Calculated properties

CuGe4S2Se3 (space group R3m) by DFT-HSE06 => calculated band gap E$_{g}$ 0.00 eV